DFT results

When Cs₂SiCl₅I [No. 107] is calculated with HSE06 hybrid DFT, the volume is 34.3 Å³ per atom.
When Pb₇SnS₈ [No. 225] is calculated with HSE06 hybrid DFT, the formation energy is -0.54 eV per atom.
We ran DFT-LDA on Zn₄S₂SeTe [No. 160] (remark: without LO-TO splitting) and found that its highest zone-center phonon frequency is 341 cm⁻¹.
When Cs₃Au₂I [No. 123] is calculated with DFT (PBEsol), the formation energy is -0.67 eV per atom.